formula  space group  system  functional  remark  result
Cu2AuGa  Pmmn  -  r²SCAN  -  zz component of the Au electric-field-gradient tensor in its principal axis system -10.6 ×10²¹ V/m²; quadrupole asymmetry parameter for gold 0.32
monoclinic ZrO2  P21/c  Ca on Zr's site next to N on O's site  r²SCAN  Ca_Zr–N_O(+5) may not be converged; the host may rearrange around Ca_Zr(0)  binding energy E_b ((Ca_{Zr}–N_{O})^{5+} formed from Ca_{Zr}^{0} + N_{O}^{5+}, positive means attraction) 1.01 eV
CsNaBiF6  #163  -  r²SCAN  -  nearest-neighbour bond length d(Bi–F) 2.14 Å; nearest-neighbour bond length d(Na–F) 2.31 Å; nearest-neighbour bond length d(Cs–F) 3.03 Å
La4Os6O19  #197  -  r²SCAN  -  Curie–Weiss θ 77 K